Simulation summary

Within r²SCAN, W on the Ga site (WGa) in cubic gallium monophosphide (net charge -1 e) is found to have a nearest-neighbor W–P distance (4 P atoms) of 2.33 Å and a force constant k of the W–P stretch (4 nearest P atoms) of 11.7 eV/Å².